Calculated properties

An O atom (bonded to 1 Si at 1.61 Å and 1 Hf at 1.98 Å with an angle of 155°; 3.2 Å from the defect's centre; 0.9 Å into the amorphous HfO2 from the interface) at a Si dangling bond (backed by three Si) (charge 0; spin moment 1 μB; 0.7 Å into the Si from the interface) in a stack of HfO2 on Si(001) was studied in r²SCAN ΔSCF on HSE06 geometries (remark: atoms' shifts narrowly missed their lab check; one small model of the interface; the mean of any spin-split line), where its change in the same atom's O 1s binding energy on introducing the defect equals -0.05 eV.